Simulation summary

Calculations on CuCl adsorbed on Al-terminated θ-CuAl2(001) precovered with 19.2 H per nm² (1.46 nm² cell) with r2SCAN+rVV10//rev-vdW-DF2 (remark: the same calculation in rev-vdW-DF2 missed its lab check on clean surfaces) yield an adsorption energy (negative if bound) of -4.38 eV.
With rev-vdW-DF2//r2SCAN+rVV10, we obtain for MoO2Cl2 adsorption on AlN(0001) covered by OH on 0.75 and H2O on 0.25 of the top Al atoms (intact molecule, surface coverage 1.00 nm^-2) (remark: not checked against measurements; the slab has an unscreened polarization field; the surface is metastable, as it has a lower form) an adsorption energy (negative if bound) of -0.78 eV.
With r2SCAN+rVV10//rev-vdW-DF2, we obtain for Ru(EtCp)2 adsorbed on Al/Ru-terminated RuAl(110) (remark: the same calculation in rev-vdW-DF2 missed its lab check; the slab's lower magnetic state isn't used) an adsorption energy (negative if bound) of -1.50 eV and a formation energy (against Ru(s), CH4(g) and H2(g)) of 14.34 eV.
With rev-vdW-DF2, we obtain for RuO4 on CH3-precovered Ru(0001) (5.9 CH3/nm²) (surface cell area 1.02 nm²) (remark: this method missed its lab check on clean surfaces; an adsorbed state may be short-lived; it may split as it lands) an adsorption energy (negative if bound) of -3.79 eV.
Calculations on BH2OC(CH3)(CHC(CH3)(O)) adsorbed on Rh(100) with r2SCAN+rVV10//rev-vdW-DF2 (remark: the same calculation in rev-vdW-DF2 missed its lab check; a lower, chelated state may have been missed; some starts fell apart, so it may be short-lived) yield an adsorption energy (negative if bound) of -2.76 eV and a formation energy (against BH3(g), H2O(g), CH4(g) and H2(g)) of 1.49 eV.
Calculations on the TMCS/Nb(110) adsorption system with a bare substrate surface (intact molecule, surface coverage 0.81 nm^-2) with vdW-DF2 (remark: the same calculation in r2SCAN+rVV10 missed its lab check; at best metastable, as a reacted form is lower in r2SCAN+rVV10) yield an adsorption energy (negative if bound) of -0.43 eV.
Calculations on surface-bound CH3CH(CH3)NC(CH3)NC(CH3)CH3 on aluminum-terminated NiAl(100) with r2SCAN+rVV10//rev-vdW-DF2 (remark: the same calculation in rev-vdW-DF2 missed its lab check) yield an adsorption energy (negative if bound) of -3.79 eV and a formation energy (against CH4(g), NH3(g) and H2(g)) of 5.16 eV.
With rev-vdW-DF2, we obtain for CH3 on Si-terminated PtSi(011) (cell axes b < a < c) pre-covered with 15.8 Si/nm² (surface cell area 1.58 nm²) (remark: this method missed its lab check on clean surfaces; the surface itself rearranges; the layer rearranges into a lower form than its reference; the search may have missed a lower arrangement of the layer) an adsorption energy (negative if bound) of -2.97 eV and a change in adsorption energy from the clean surface (positive if weaker) of 0.05 eV.
With optB88-vdW//rev-vdW-DF2, we obtain for Ti(N(CH3)2)4 adsorbed on Si-terminated C54-TiSi2(111) precovered with 7.7 CH3 per nm² (surface cell area 1.82 nm²) (remark: the same calculation in rev-vdW-DF2 missed its lab check on clean surfaces; the surface itself rearranges) an adsorption energy (negative if bound) of -0.81 eV.
With RPBE//rev-vdW-DF2, we obtain for SiH2I2 adsorbed on (100)-oriented, Co/Si-terminated CoSi after predeposition of 20.5 Co atoms per nm² (surface cell area 1.17 nm²) (remark: the same calculation in rev-vdW-DF2 missed its lab check on clean surfaces; an adsorbed state may be short-lived; it may split as it lands) an adsorption energy (negative if bound) of -0.10 eV.
With r2SCAN+rVV10, we obtain for SiH(NMe2)3 adsorbed on GaN(0001), with OH on three in four of the top Ga atoms and H2O on the rest (coverage 0.95 per nm², intact) (remark: not checked against measurements; the slab has an unscreened polarization field; the surface is metastable, as it has a lower form) an adsorption energy (negative if bound) of -0.69 eV.
With optB88-vdW//rev-vdW-DF2, we obtain for MoCl4 on NH-precovered Mo(110) (10.7 NH/nm²) (surface cell area 1.12 nm²) (remark: the same calculation in rev-vdW-DF2 missed its lab check on clean surfaces; an adsorbed state may be short-lived) an adsorption energy (negative if bound) of -3.06 eV.
Calculations on PH3 on a fluorinated bixbyite Y2O3(111) slab with 9.3 surface F per nm² (intact molecule, surface coverage 0.52 nm^-2) with rev-vdW-DF2//r2SCAN+rVV10 (remark: not checked against measurements; one of several forms of this termination) yield an adsorption energy (negative if bound) of -0.44 eV.
Calculations on C2H4 adsorbed on bare β-Ga2O3(010) (coverage 0.73 per nm², intact) with ωB97M-V//r2SCAN+rVV10 (remark: the surface is metastable, as it has a lower form; a bond of the surface opens) yield an adsorption energy (negative if bound) of -1.97 eV.
With HSE06-D3//r2SCAN+rVV10, we obtain for CoCp2 adsorbed on hydroxylated monoclinic HfO2(001), with 7.6 bridging OH per nm² (intact molecule, surface coverage 0.95 nm^-2) (remark: not checked against measurements) an adsorption energy (negative if bound) of -0.83 eV.
Calculations on SiH3N(CH3)2 adsorbed on Si-terminated MnP-type RhSi(011) (axes b < a < c) precovered with 3.8 PF3 per nm² (surface cell area 1.58 nm²) with optB88-vdW//rev-vdW-DF2 (remark: the same calculation in rev-vdW-DF2 missed its lab check on clean surfaces; the layer rearranges into a higher form than its reference, and a lower one may exist; an adsorbed state may be short-lived; it may split as it lands) yield an adsorption energy (negative if bound) of -0.90 eV and a change in adsorption energy from the clean surface (positive if weaker) of 0.80 eV.
Calculations on H2 on Al-precovered (17.2 nm⁻²), Al-terminated Al3Ta(110) (surface cell area 1.4 nm²) with optB88-vdW//rev-vdW-DF2 (remark: the same calculation in rev-vdW-DF2 missed its lab check on clean surfaces; a stray imaginary mode, so a lower structure may lie near) yield an adsorption energy (negative if bound) of -0.06 eV and a change in adsorption energy from the clean surface (positive if weaker) of 0.01 eV.
Calculations on SiF4 on Si(110) terminated by one H atom per surface Si atom (intact molecule, surface coverage 0.80 nm^-2) with RPBE-D3//r2SCAN+rVV10 (remark: not checked against measurements) yield an adsorption energy (negative if bound) of -0.15 eV.
Calculations on SiH(NMe2)3 adsorbed on a free monolayer of WS2 (intact molecule, surface coverage 0.72 nm^-2) with RPBE-D3//r2SCAN+rVV10 (remark: not checked against measurements) yield an adsorption energy (negative if bound) of -0.70 eV.
Calculations on CO2 on CO-precovered Ir(211) (9.1 CO/nm²) (surface cell area 1.09 nm²) with optB88-vdW//rev-vdW-DF2 (remark: the same calculation in rev-vdW-DF2 missed its lab check on clean surfaces) yield an adsorption energy (negative if bound) of -0.29 eV.
With r2SCAN+rVV10, we obtain for the MoCl5 + bare wurtzite ZnO(10-10) system (intact molecule, surface coverage 0.75 nm^-2) (remark: not checked against measurements; a bond of the surface opens) an adsorption energy (negative if bound) of -3.75 eV.
Calculations on Ti(NMe2)4 adsorbed on bare hexagonal La2O3(0001) (intact molecule, surface coverage 0.83 nm^-2) with RPBE-D3//r2SCAN+rVV10 (remark: not checked against measurements) yield an adsorption energy (negative if bound) of -1.51 eV.
With rev-vdW-DF2, we obtain for an atomic F adsorbate on Si-terminated t-WSi2(112) with 14.5 preadsorbed Si/nm² (surface cell area 1.24 nm²) (remark: this method missed its lab check on clean surfaces; the surface itself rearranges; the search may have missed a lower arrangement of the layer) an adsorption energy (negative if bound) of -5.62 eV and a change in adsorption energy from the clean surface (positive if weaker) of 0.04 eV.
Calculations on adsorbed CF2 on bare amorphous Al2O3 (intact molecule, surface coverage 0.90 nm^-2) with rev-vdW-DF2//r2SCAN+rVV10 (remark: not checked against measurements; one small patch, and a learned potential made the glass; at best metastable, as a reacted form is lower in r2SCAN+rVV10) yield an adsorption energy (negative if bound) of -1.55 eV.